r²SCAN+rVV10 predicts that Sr$_{8}$Sb$_{5}$S (I$\bar{4}$) has an average Bader volume per Sr atom of 21.3 Å³, an average Bader volume per Sb atom of 52.9 Å³ and an average Bader volume per S atom of 40.0 Å³.
r²SCAN gives TiPdMnSe$_{4}$ (Cm) a Mn 3d orbital occupancy per atom of 5.4, a Mn 3d-band center vs. E$_{F}$ (occupied states) of -3.41 eV, a Pd 4d orbital occupancy per atom of 9.0, a Pd 4d-band center vs. E$_{F}$ (occupied states) of -3.32 eV, a Ti 3d orbital occupancy per atom of 2.7 and a Ti 3d-band center vs. E$_{F}$ (occupied states) of -2.97 eV.
r²SCAN gives Pt$_{9}$TiSc$_{2}$ (P4/mmm) a N(E$_{F}$) with SOC of 0.58 per eV per atom and a cohesive energy including spin-orbit coupling of 5.96 eV atom⁻¹.
r²SCAN gives Sn$_{2}$Ru$_{2}$La$_{7}$ (Imm2) a plasma frequency of 1.57 eV, a v$_{F}$,rms of 1.77 ×10⁵ m/s, an electrical resistivity times electron MFP of 38.9 ×10⁻¹⁶ Ω m², a minimum unscreened plasma frequency of 1.25 eV, a maximum plasma energy ħω_p of 1.81 eV and an electrical resistivity times electron mean free path (ρ·λ) for transport along the best axis of 30.8 ×10⁻¹⁶ Ω m².
r²SCAN predicts that CuMnLa$_{2}$N (P4/mmm) has an intensity reflection coefficient at 450 nm of 45 %, an intensity reflection coefficient at 550 nm of 46 %, an intensity reflection coefficient at 633 nm of 48 % and an intensity reflection coefficient at 650 nm of 48 %.
HSE gives MnCuK$_{2}$Cl$_{6}$ (I4/mmm) a size of the largest magnetic moment inside any manganese atomic sphere of 4.34 μB and a size of the largest magnetic moment inside any copper atomic sphere of 0.59 μB.
r²SCAN+U+rVV10 predicts that C$_{4}$H$_{6}$FeO$_{6}$ (P2$_{1}$2$_{1}$2$_{1}$) has a calculated energy band gap of 3.1 eV.
r²SCAN predicts that Mo$_{3}$Nb$_{4}$Ti$_{4}$ (C2/m) has an interband part of Im ε(ω) at a photon energy of 3 eV of 20 and an interband part of Im ε(ω) at a photon energy of 5 eV of 14.